First-principles data

r2SCAN predicts that a (31-2)-oriented monoclinic Y4N2SeS2 surface [C2/m] has an IP of 4.44 eV.
r²SCAN+rVV10 gives a (11-20)-oriented trigonal In2SbAs surface [P3m1] an IP of 4.83 eV.
r²SCAN+rVV10 gives a (001)-oriented monoclinic TaOI2Br surface [C2/m] an IP of 6.00 eV.
r2SCAN predicts that the (110) surface of Au2NbSbO6 [C2/m] has an IP of 5.76 eV.